First-principles data

[WC] TaNbP4 in Cm, +3.6% uniaxial strain along [100], other dimensions held: calculated band gap = 0.00 eV
[HSE] MgCoGeO4 in Imma, biaxial ε∥ = +0.5%, (010) plane: calculated band gap = 3.27 eV
[mBJ] 2H-SiGe: calculated band gap = 1.01 eV; vs measured: Si0.5Ge0.5 (alloy, amorphous): optical gap = 1.45 eV (film, hydrogenated a-Si,Ge:H, about 50 at.% Ge, glow discharge, Tauc plot)
[HSE06@PBE] AgNaBeF4 in P63: calculated band gap = 4.60 eV
[GGA-PBE] TaNbCr2Al2C2 in P3m1: calculated band gap = 0.00 eV
[GGA-PBEsol] Sn2GeSi7 in Imm2: calculated band gap = 0.00 eV
[RPBE] TiZr2TaSi4 in Pmm2: calculated band gap = 0.00 eV
[PBE0] AlSc2N3 in Immm: calculated band gap = 2.31 eV